First-principles data

| crystal | space group | system | theory | remark | result |
|---|---|---|---|---|---|
| baddeleyite-type hafnium oxide | - | W interstitial (Wᵢ), q = +1, S = 1/2, approximately C1 symmetry | hybrid DFT (HSE06) | - | net spin on all the Hf atoms 0.07 electrons; net spin on all the O atoms 0.23 electrons; net spin on all the W atoms 0.69 electrons |
| HZO (HfZrO₄) | Pc, No. 7 | O–O complex (Oᵢ–Oᵢ), spin-1/2 center of approximate C1 symmetry in the +1 charge state, polar o-phase, Hf and Zr ordered on alternate (001) planes | hybrid DFT (HSE06) | this charge is never the stable one | net spin on all the Hf atoms -0.01 electrons; net spin on all the O atoms 1.01 electrons; net spin on all the Zr atoms -0.01 electrons |
| hafnon (hafnium silicate) | - | vacancy–vacancy complex (Vac_{O}–Vac_{O}), q = -1, S = 1/2, approximately C1 symmetry | hybrid DFT (HSE06) | this charge is never the stable one | net spin on all the Hf atoms 0.54 electrons; net spin on all the O atoms 0.26 electrons; net spin on all the Si atoms 0.20 electrons |